Calculated properties

ZnTeMoO6 in P21212 by r2SCAN+rVV10 -> theoretical bandgap 3.26 eV
AlIn3NPAs2 in Pmm2 by M06-SX -> theoretical bandgap 0.19 eV
Cu2CdGeSSe3 in Cm, (010) face, 12.0 Å thick film by hybrid DFT (HSE06) -> theoretical bandgap 1.63 eV
Lu2PbCl2 in R-3m, sheet, number of layers: 1 by vdW-DF-cx -> theoretical bandgap 0.00 eV
In3BiSe in P21/m, (100) face, 19.5 Å thick film by PBEsol+D3(BJ) -> theoretical bandgap 0.00 eV
Ba2Au6ZnGa in R-3m, (11-20) face, 10.3 Å thick film by hybrid DFT (HSE06) -> theoretical bandgap 0.00 eV
KGdTe4 in P4/nbm, (100) surface, 6.7 Å film by hybrid DFT (HSE06) -> theoretical bandgap 1.56 eV
Zr3B4 in Immm by SOGGA -> theoretical bandgap 0.00 eV
SrHfO3 in Cmcm by SCAN -> theoretical bandgap 3.83 eV [observed: SrHfO3 (cubic perovskite, Pm-3m): band gap = 6.1 eV]
Zn3CdHgSeTe4 in Pm by r2SCAN0 -> theoretical bandgap 1.67 eV
LaAuN in P4/nmm, (100) face, 3.6 Å thick film by hybrid DFT (HSE06) -> theoretical bandgap 0.00 eV
PtAl2In2Ga in P-4m2 by HISS -> theoretical bandgap 0.00 eV
CaHgBr2 in R-3m, (11-20) face, 6.2 Å thick film by hybrid DFT (HSE06) -> theoretical bandgap 4.06 eV
ZrCuSi2 in P4/nmm, (100) face, 3.7 Å thick film by DFT (PBEsol) -> theoretical bandgap 0.00 eV
PbSiO3 in Pm-3m by AM05 -> theoretical bandgap 1.72 eV
RbO3 in P21/c, (010) face, 14.1 Å thick film by DFT (r2SCAN) -> theoretical bandgap 0.00 eV
cubic CdS in F-43m by TM -> theoretical bandgap 1.21 eV [observed: band gap = 2.42 eV (sphalerite, 298 K)]
KTe in P63/mmc, (11-20) face, 13.9 Å thick film by HSE12 -> theoretical bandgap 1.77 eV
SmAuBi2 in P4/nmm by mTASK -> theoretical bandgap 0.00 eV
MgCuAs in P63mc, (10-10) face, 10.6 Å thick film by r2SCAN+rVV10 -> theoretical bandgap 0.00 eV
CaRh2GeP in I4mm, (100) face, 6.0 Å thick film by DFT (r2SCAN) -> theoretical bandgap 0.00 eV
A15 V3As in Pm-3n by DFT (r2SCAN) -> theoretical bandgap 0.00 eV [observed: band gap = 0 eV (A15, a metal, no gap)]
Li2CaI4 in C2/m by DFT (PBEsol) -> theoretical bandgap 3.69 eV
SnBi4S7 in Cm by hybrid DFT (HSE06) -> theoretical bandgap 0.80 eV